gas-phase ligand-exchange reaction SiH$_2$I$_2$ + BCl$_3$ → SiHClI$_2$ + BHCl$_2$
functional: PW6B95-D3(BJ)//ωB97X-D3(BJ)
remark: not checked against measurements
ΔH$_{rxn}$ at 298 K: -15.5 kJ mol⁻¹

Zn$_2$SnO$_4$ (P$_{4122}$) doped with Mo on 6.25% of the Sn sites (7.7×10²⁰ cm⁻³), periodically doped with neutral impurities, r2SCAN cell parameters from before doping, excluding SOC
functional: TASK on r2SCAN geometries
remark: not checked against measurements
magnetic moment per dopant atom: 2 μB
site-projected magnetic moment of Mo: 1.80 μB
contribution of Mo's neighbours to the magnetic moment: -0.04 μB

IrSi (Pnma), Sb migration by the vacancy mechanism, on Si's site, paired with a vacancy of Si, axes b < a < c
functional: PBEsol on r2SCAN geometries
remark: the same calculation in r2SCAN missed its lab check; an upper bound
extrinsic diffusion activation energy (fixed vacancy concentration): 1.12 eV

added chlorine atom in amorphous Ta$_4$N$_5$, in one cell, at the most stable site, with nearby atoms Ta 2.48, Ta 2.54, Ta 2.59, Ta 2.64, Ta 2.67, N 2.76, N 2.81 Å away, without zero-point energy
functional: r²SCAN
remark: not checked against measurements; a most stable site has a host atom moved to another place, and a lower one may have been missed; a learned potential made the glass
E$_{sol}$ (most stable site, per atom, vs. Cl$_2$ gas): -0.66 eV

rhombohedral BaTiO$_3$, ruthenium-for-barium substitution (Ru$_{Ba}$)
functional: G₀W₀@r2SCAN + r2SCAN relaxation energies
remark: not converged with the cell's size; less sure for a partly filled d or f shell; the carriers may be the host's own; a charge may not be stable; the host's gap is unsure; a doubtful quasiparticle; not checked against measurements
transition level ε(2-/-) measured from the VBM: 3.68 eV

hydrogen interstitial (H_i) in a-In-Sn-Zn-O with In:Sn:Zn = 1:1:1, site-averaged
functional: HISS + transition-state theory with r2SCAN prefactors
remark: a learned potential made the glass; not checked against measurements; in r2SCAN it would probably ionise first at some sites; a larger cell would probably lower r2SCAN's barrier at some sites
log10(k/s⁻¹) of the lowest-barrier metal-to-metal H hop at 100 °C, q = -1: -1.4
log10(k/s⁻¹) of the lowest-barrier metal-to-metal H hop at 250 °C, q = -1: 2.9
log10(k/s⁻¹) of the lowest-barrier metal-to-metal H hop at 400 °C, q = -1: 5.2

c-BN, chromium-for-boron substitution (Cr$_{B}$), total spin moment of 4 μB in the -1 charge state and 5 μB in the -2 charge state
functional: HISS
ΔQ (-1/-2): 0.47 amu^½ Å
largest atomic displacement between the -1 and -2 charge states: 0.05 Å

tetragonal P42/nmc Hf$_{0.25}$Zr$_{0.75}$O$_2$ with Y substituting 6.25% of the cation sites and charge-compensating vacancies on 1.56% of the O sites, fully relaxed, single Zr$_{23}$Hf$_7$Y$_2$O$_{63}$ SQS
functional: r2SCAN+rVV10
mean Z* of Y: 3.99 e
mean Z* of Zr: 5.40 e
mean Z* of Hf: 5.31 e
mean Z* of O: -2.69 e

decomposition of surface-bound (CH$_3$)$_3$CNH$_2$ to surface-bound CH$_3$C(CH$_2$)(CH$_3$)NH$_2$ and H on Mo(110) with 10.7 coadsorbed F atoms per nm², surface cell area 1.12 nm²
functional: harmonic transition-state theory on RPBE//rev-vdW-DF2
remark: the layer rearranges into a higher form than its reference, and a lower one may exist; the layer has a lower arrangement that the search missed; may be too fast, as any rise to the separated fragments isn't counted
log10 of the forward rate coefficient in s⁻¹ at 200 °C: -1.8
log10 of the forward rate coefficient in s⁻¹ at 300 °C: 0.6
log10 of the forward rate coefficient in s⁻¹ at 400 °C: 2.3

thermal ALD of TiN on N/Ti-terminated TiN(100) from TiCpCl3, then (CH3)2NNH2, doses: 10 Pa for 2 s then 100 Pa for 10 s, with 5 s purges
functional: a mean-field microkinetic model on r2SCAN+rVV10//rev-vdW-DF2 (worse than guessing on published processes)
remark: this model missed its lab check; the model lacks some of a nitride's states, so a lack of growth may be false; the model has no sink for the precursor's carbon, so any that stays limits growth; no growth of TiN; that may be false, as this functional puts deposition too far uphill
net per-cycle N growth at 100 °C: 0.00 atoms/nm²
net per-cycle Ti growth at 100 °C: 0.00 atoms/nm²
net per-cycle N growth at 200 °C: 0.00 atoms/nm²
net per-cycle Ti growth at 200 °C: 0.00 atoms/nm²
net per-cycle N growth at 300 °C: 0.00 atoms/nm²
net per-cycle Ti growth at 300 °C: 0.00 atoms/nm²

amorphous SiO2 with 4.1 OH per nm², etch step (*O)3SiF + HF(g) + HF(g) → (*O)2SiF2 + *OH + HF(g) (HF breaking the Si-O back bond, with a second HF as the proton's relay), at a site where one Si atom starts bonded to F at 1.59, O at 1.60, O at 1.62, O at 1.63 Å, 1.45 nm² cell
functional: r2SCAN+rVV10
remark: not checked against measurements; a better way to the gas may need less; one patch of a glass that a learned potential made; one site of one small amorphous model; the reference surface relaxed to a lower form; the surface is metastable, as it has a lower form
desorption energy of the gaseous reaction product: 0.47 eV

gas-phase ligand exchange MoCp2Cl2 + Si2H6 → MoHCp2Cl + SiH3SiH2Cl
functional: r2SCAN-D4//ωB97X-D3(BJ)
remark: not checked against measurements
activation enthalpy ΔH‡ at 298 K for the singlet pathway from isolated reactants: 128.0 kJ mol⁻¹

zinc-blende CdTe, rhenium-for-cadmium substitution (Re$_{Cd}$), total spin moment of 1 μB in the +2 charge state and 0 μB in the +1 charge state
functional: HSE
remark: such energies were too low in their lab check
vertical optical emission energy, conduction band to defect, charge +2 before capture: 1.03 eV
E$_{abs}$ for electron photoemission to the conduction band from q = +1 (vertical): 1.39 eV
vertical emission energy for radiative hole capture at charge state +1: 0.12 eV
vertical optical ionization energy, hole to the valence band, initial charge state +2: 0.48 eV

transition state of the gas-phase protolysis Ti(CH3)2Cp2 + N2H4 → Ti(NH2NH)(CH3)Cp2 + CH4, singlet PES
functional: ωB97X-D3(BJ)
incipient H–C bond distance: 1.45 Å
Mayer bond order between the bond-forming H and C atoms: 0.53

niobium silicide NbSi$_2$ (P6$_2$22), vacancy-assisted platinum migration, substitutional on the Nb site, paired with V_Nb
functional: r²SCAN
Bader charge on Pt at the saddle point: -1.21 e
transition-state platinum magnetic moment: 0 μB
transition-state relaxation volume: 3.2 Å³
shortest Pt–Si separation in the transition-state geometry: 2.48 Å
shortest Pt–Nb separation in the transition-state geometry: 2.99 Å

aqueous conversion of [Ce(C4H4O6)(OH)(H2O)5] (distorted pentagonal bipyramidal, doublet, ligand bound by 1 carboxyl O, protonated at alcohol O ×2) to [Ce(C4H4O6)(OH)(H2O)3] (pentagonal bipyramidal, doublet, ligand bound by 1 alcohol OH and 2 carboxyl O, protonated at alcohol O and coordinated alcohol O), balanced by liquid water; ligand, in any protonation state: L-tartrate
functional: ωB97M-V/SMD//B3LYP-D4 with no outer waters
remark: not checked against measurements
standard-state Gibbs free energy change (25 °C): -9.4 kJ mol⁻¹